compound, symmetry, system, method, remark, energy relative to the R3m ordering [meV per atom]
BaSr₃O₃ (barium strontium oxide), Imm2, -, DFT-HSE06, -, -0.894
HgZnSe2, P-4m2, Pm order with 67% unlike pairs, DFT-r2SCAN, -, -16.25
Pb₇Se₃Te₄, R-3m, R-3m order with 14% unlike pairs, MACE-MPA-0 (machine-learned potential), -, 0.521
Au-In-Sn compound Au₂InSn, Pm, Pm order with 0% unlike pairs, DFT-r2SCAN, doubtful, 12.48